Calculated properties

At the r2SCAN level, ZrTe2O8 in P21, #4 (spin-unpolarized) shows a density of 6.00 g/cm^3 and a cohesive energy of 4.66 eV per atom.

According to r²SCAN+rVV10, CsHf2Zr2N5 in R-3m, #166 (spin-unpolarized) has a density of 8.90 g/cm^3, a cohesive energy of 6.74 eV per atom and a density of states at the Fermi level of 0.188 per eV per atom.

According to r²SCAN+rVV10, Mg11CdZn12O24 in Pm, #6 has a density of 4.51 g/cm^3, a ΔE vs. competing phases of 66 meV atom⁻¹ and a cohesive energy of 4.49 eV per atom.

According to r2SCAN, CaIrO3 in C2/m, #12 has a density of 7.72 g/cm^3, a ΔE vs. competing phases of 87 meV atom⁻¹, a cohesive energy of 5.36 eV per atom and a density of states at the Fermi level of 0.24 per eV per atom.

According to r2SCAN, Zr5InBi3 in P63/mcm, #193 has a density of 9.56 g/cm^3, a ΔE vs. competing phases of -18 meV atom⁻¹, a cohesive energy of 4.67 eV per atom and a density of states at the Fermi level of 0.41 per eV per atom.

At the r2SCAN level, CsNi4As2 in Cmmm shows a density of 6.63 g/cm^3, a ΔE vs. competing phases of 59 meV atom⁻¹, a cohesive energy of 3.86 eV per atom and a density of states at the Fermi level of 0.53 per eV per atom.

According to r2SCAN, Nd16O25 in R3, #146 has a density of 6.46 g/cm^3 and a ΔE vs. competing phases of 44 meV atom⁻¹.

According to r²SCAN+rVV10, RbGa3F8 in P-1 has a density of 3.70 g/cm^3, a ΔE vs. competing phases of 109 meV atom⁻¹ and a cohesive energy of 4.15 eV per atom.

At the r2SCAN level, Ca3LaFe8As8 in P4/mmm, #123 shows a density of 5.80 g/cm^3, a ΔE vs. competing phases of 22 meV atom⁻¹ and a density of states at the Fermi level of 0.19 per eV per atom.

At the r2SCAN level, FeNi3Si2P10 in P-1 shows a density of 4.22 g/cm^3, a ΔE vs. competing phases of 50 meV atom⁻¹, a cohesive energy of 4.20 eV per atom and a density of states at the Fermi level of 0.11 per eV per atom.

According to r2SCAN, Li12BiNb3O16 in R3m, #160 has a density of 4.52 g/cm^3, a ΔE vs. competing phases of 7 meV atom⁻¹ and a cohesive energy of 5.07 eV per atom.

According to r²SCAN+U+rVV10, CuGeSiO5 in P21/c, #14 has a density of 4.08 g/cm^3 and a ΔE vs. competing phases of 74 meV atom⁻¹.

According to r²SCAN+rVV10, Ga2Se3 in P3m1, #156 has a density of 5.33 g/cm^3 and a cohesive energy of 3.44 eV per atom. As measured, Ga2Se3 (phase not stated) has a cohesive energy of 3.37 eV per atom (heats of formation).

At the optB86b-vdW level, NiIrSb2 in P-3m1, #164 shows a density of 11.05 g/cm^3, a ΔE vs. competing phases of 39 meV atom⁻¹ and a density of states at the Fermi level of 0.44 per eV per atom.

At the r2SCAN level, Hf2RuPb in P4/nmm, #129 shows a density of 12.81 g/cm^3, a ΔE vs. competing phases of 144 meV atom⁻¹, a cohesive energy of 5.80 eV per atom and a density of states at the Fermi level of 0.52 per eV per atom.

According to r2SCAN, KNa11Rh6F36 in P1, #1 has a density of 3.40 g/cm^3, a ΔE vs. competing phases of 5 meV atom⁻¹ and a cohesive energy of 3.81 eV per atom.

According to r²SCAN+rVV10, Na2Li2Ru7Ga2Al6 in P4/nmm (no spin) has a density of 5.61 g/cm^3, a cohesive energy of 4.75 eV per atom and a density of states at the Fermi level of 0.644 per eV per atom.

At the r²SCAN+rVV10 level, Cs2ZrSnTe4 in P2/c shows a density of 5.42 g/cm^3, a ΔE vs. competing phases of 9 meV atom⁻¹ and a cohesive energy of 3.64 eV per atom.

According to r2SCAN, LiRuAlSi in F-43m, #216 has a density of 5.32 g/cm^3, a ΔE vs. competing phases of 143 meV atom⁻¹, a cohesive energy of 4.47 eV per atom and a density of states at the Fermi level of 0.61 per eV per atom.

According to r2SCAN, BaSr9Be4Ti2N12 in P4/nmm, #129 has a density of 4.34 g/cm^3, a ΔE vs. competing phases of 23 meV atom⁻¹ and a cohesive energy of 4.72 eV per atom.

At the r2SCAN level, ThSiN in R-3m, #166 shows a density of 7.85 g/cm^3, a ΔE vs. competing phases of -53 meV atom⁻¹ and a cohesive energy of 6.45 eV per atom.

At the r2SCAN level, Rh3In2Al in P2/m, #10 shows a density of 10.13 g/cm^3, a ΔE vs. competing phases of 50 meV atom⁻¹, a cohesive energy of 4.80 eV per atom and a density of states at the Fermi level of 0.36 per eV per atom.

According to r2SCAN, IrCu2Zn in R3m, #160 has a density of 12.42 g/cm^3, a ΔE vs. competing phases of 96 meV atom⁻¹, a cohesive energy of 4.11 eV per atom and a density of states at the Fermi level of 0.56 per eV per atom.

According to r2SCAN, In8Ga6AlMoF32 in P2/m, #10 has a density of 4.50 g/cm^3, a ΔE vs. competing phases of 60 meV atom⁻¹ and a cohesive energy of 4.11 eV per atom.